* antipolar orthorhombic Pbca ZrO₂ with an yttrium cation fraction of 6.25% and a compensating oxygen-vacancy concentration of 1.56% of O sites, -2% biaxial strain relative to the polar phase's (111) plane, lowest-energy orientation for this phase, one Zr₃₀Y₂O₆₃ SQS cell: r2SCAN+rVV10 average Bader charge of Y 2.23 e, average Bader charge of Zr 2.68 e, average Bader charge of O -1.35 e
* dual cation-doped m-ZrO₂ (P21/c) with Y on 6.25% and Ga on 6.25% of cation sites and charge-compensating vacancies on 3.12% of O sites, fully relaxed, single Zr₂₈Y₂Ga₂O₆₂ SQS: r2SCAN+rVV10 average Bader charge of Y 2.24 e, average Bader charge of Zr 2.68 e, average Bader charge of Ga 2.00 e, average Bader charge of O -1.35 e